Computed values

orthorhombic AgCaMg (210) surface (space group Pnma, orthorhombic) by r²SCAN+rVV10 -> work function 3.38 eV